DFT results

DFT-PBEsol run on RbFePBr in Cc, +3% uniaxial strain along [001] (remark: doubtful) finished: D(E) averaged from about 0.2 eV below to about 0.2 eV above EF = 0.662 states/eV per atom, strain energy = 5.862 meV/atom, uniaxial stress σ (positive in tension) = 2.345 GPa
DFT-PBEsol run on hexagonal CoCu in P-6m2 finished: D(E) averaged from about 0.2 eV below to about 0.2 eV above EF = 1.036 states/eV per atom, mean carrier speed at the Fermi energy = 3.087 10⁵ m/s, spin polarisation near the Fermi level = -65.65 %, largest atomic spin magnetic moment = 1.563 μB
DFT-PBEsol run on tetragonal AgNiTaZn in P4mm, at 8 GPa finished: D(E) averaged from about 0.2 eV below to about 0.2 eV above EF = 0.735 states/eV per atom
DFT-PBEsol run on Ta2NbC3 in I4/mmm finished: D(E) averaged from about 0.2 eV below to about 0.2 eV above EF = 0.280 states/eV per atom, G_Hill = 217.4 GPa, isotropic Young's modulus in the Voigt–Reuss–Hill (VRH) scheme = 536.7 GPa, c11 = 622.6 GPa, c12 = 277.3 GPa, c13 = 121.4 GPa
DFT-PBE run on monoclinic HfSi2Ti in P21/m, +1% equibiaxial strain in (100) finished: D(E) averaged from about 0.2 eV below to about 0.2 eV above EF = 0.284 states/eV per atom, strain energy = 2.730 meV/atom, average in-plane stress (tensile positive) = 2.972 GPa
DFT-PBEsol run on trigonal Ga3P2Sb in P3m1, -1% equibiaxial strain in (0001) finished: D(E) averaged from about 0.2 eV below to about 0.2 eV above EF = 0.041 states/eV per atom, strain energy = 2.447 meV/atom, average in-plane stress (tensile positive) = -1.611 GPa
DFT-PBEsol run on Co2Pd in P-3m1, -2% biaxial strain in the (0001) plane finished: D(E) averaged from about 0.2 eV below to about 0.2 eV above EF = 0.800 states/eV per atom, mean carrier speed at the Fermi energy = 4.034 10⁵ m/s, spin polarisation near the Fermi level = -55.78 %, largest atomic spin magnetic moment = 1.725 μB, strain energy = 14.61 meV/atom, average in-plane stress (tensile positive) = -10.16 GPa
DFT-PBE run on 3C-Ag finished: D(E) averaged from about 0.2 eV below to about 0.2 eV above EF = 0.270 states/eV per atom, mean carrier speed at the Fermi energy = 14.20 10⁵ m/s, G_Hill = 26.44 GPa, isotropic Young's modulus in the Voigt–Reuss–Hill (VRH) scheme = 72.18 GPa, c11 = 103.9 GPa, c12 = 81.74 GPa [observed: shear modulus = 29 GPa (polycrystal, cast block, average over directions, torsion), Young's modulus = 83 GPa (bulk reference value), C11 = 124 GPa (A1, single crystal, 298 K, adiabatic), C12 = 93.4 GPa (fcc, 298 K)]
DFT-PBE run on Pb3SnO in Pm-3m, on the lattice of Ca3SnO (remark: doubtful) finished: D(E) averaged from about 0.2 eV below to about 0.2 eV above EF = 0.299 states/eV per atom
DFT-PBEsol run on orthorhombic Ga4Mo in Immm (remark: doubtful) finished: D(E) averaged from about 0.2 eV below to about 0.2 eV above EF = 0.252 states/eV per atom
DFT-PBE run on BaPbGe2O6 in P4/mmm (remark: doubtful) finished: D(E) averaged from about 0.2 eV below to about 0.2 eV above EF = 0.025 states/eV per atom
SCAN run on rhombohedral In2STe in R-3m finished: D(E) averaged from about 0.2 eV below to about 0.2 eV above EF = 0.504 states/eV per atom, mean carrier speed at the Fermi energy = 7.056 10⁵ m/s
DFT-PBE run on body-centered cubic Ta finished: D(E) averaged from about 0.2 eV below to about 0.2 eV above EF = 1.353 states/eV per atom, mean carrier speed at the Fermi energy = 5.859 10⁵ m/s
PBE+D3(BJ) run on NbSbCl in R3m (remark: doubtful) finished: D(E) averaged from about 0.2 eV below to about 0.2 eV above EF = 0.490 states/eV per atom
DFT-r2SCAN run on rhombohedral BIn4Sb5 in R3m finished: D(E) averaged from about 0.2 eV below to about 0.2 eV above EF = 0.086 states/eV per atom
DFT (LDA) run on cubic Laves phase Ir2Sr, under uniaxial strain of -3.6% in the [111] direction (remark: doubtful: the average over energy may be far from the value at the Fermi level itself, and can even change the other way) finished: D(E) averaged from about 0.2 eV below to about 0.2 eV above EF = 1.069 states/eV per atom